| compound | symmetry | case | theory | remark | result |
|---|---|---|---|---|---|
| the reaction SiClI* → SiCl* + I* on Si-terminated CoSi2(111) | - | - | harmonic transition-state theory on rev-vdW-DF2 | this method missed its lab check on barriers; the saddle has no imaginary mode on a rigid slab | decadic logarithm of the forward rate coefficient in s⁻¹ at 200 °C 10.3; decadic logarithm of the forward rate coefficient in s⁻¹ at 300 °C 10.7; decadic logarithm of the forward rate coefficient in s⁻¹ at 400 °C 11.0; log10 of the reverse reaction rate per site in s⁻¹ at unit coverages and 300 °C 7.3 |
| 4H-carborundum | P6₃mc | O interstitial, spin state with total moment 1 μB for defect charge +1 and 0 μB for defect charge 0, metastable form of the defect at charge 0 | DFT-HSE06 | other motions may carry the capture; the carrier changes its orbital on the way; from an extrapolated curve; such barriers missed their lab check, and real ones can be far lower | activation barrier for capture of an electron at charge +1, Marcus model 0.31 eV |